DFT results

Q: What does r²SCAN+rVV10 give for LiTlNpSe3 (space group Cmcm, no. 63)?
A: The onset of opposite-spin states below the top of the valence band is 0.18 eV and the fully spin-polarised energy range at the bottom of the conduction band is 1.00 eV.

Q: What does r²SCAN+rVV10 give for C22H20CoN6O10 (space group P-1, no. 2)?
A: The onset of opposite-spin states below the top of the valence band is 0.52 eV and the fully spin-polarised energy range at the bottom of the conduction band is 0.00 eV.

Q: What does r²SCAN+U give for NiU2O6 (space group P321, no. 150)?
A: The onset of opposite-spin states below the top of the valence band is 0.10 eV and the fully spin-polarised energy range at the bottom of the conduction band is 0.01 eV.

Q: What does r²SCAN+U give for NaPuO3 (space group Pnma, no. 62)?
A: The onset of opposite-spin states below the top of the valence band is 1.04 eV and the fully spin-polarised energy range at the bottom of the conduction band is 0.98 eV.

Q: What does r2SCAN meta-GGA give for CeCoH6 (space group R-3m)?
A: The onset of opposite-spin states below the top of the valence band is 1.64 eV and the fully spin-polarised energy range at the bottom of the conduction band is 0.09 eV.

Q: What does r2SCAN meta-GGA give for Cs2ReClF6 (space group C2/m)?
A: The onset of opposite-spin states below the top of the valence band is 0.33 eV and the fully spin-polarised energy range at the bottom of the conduction band is 0.83 eV.

Task: estimate the r²SCAN+rVV10 result for Li2PbPaBr8 (space group P-1, no. 2).
Answer: onset of opposite-spin states below the top of the valence band 1.63 eV and fully spin-polarised energy range at the bottom of the conduction band 0.34 eV

Q: What does r²SCAN+U give for PuHfF7 (space group P21, no. 4)?
A: The onset of opposite-spin states below the top of the valence band is 4.11 eV and the fully spin-polarised energy range at the bottom of the conduction band is 1.56 eV.

Task: estimate the r²SCAN+U result for TlZn2PuCl8 (space group R-3).
Answer: onset of opposite-spin states below the top of the valence band 0.68 eV and fully spin-polarised energy range at the bottom of the conduction band 1.67 eV

Q: What does r²SCAN+rVV10 give for Cs3La3UTe8 (space group R-3m, no. 166)?
A: The onset of opposite-spin states below the top of the valence band is 0.46 eV and the fully spin-polarised energy range at the bottom of the conduction band is 0.81 eV.

Q: What does r2SCAN meta-GGA give for CrAsS (space group Pca21)?
A: The onset of opposite-spin states below the top of the valence band is 0.10 eV and the fully spin-polarised energy range at the bottom of the conduction band is 0.22 eV.

Q: What does r²SCAN+U+rVV10 give for SnVBr4 (space group P2/m, no. 10)?
A: The onset of opposite-spin states below the top of the valence band is 0.56 eV and the fully spin-polarised energy range at the bottom of the conduction band is 0.05 eV.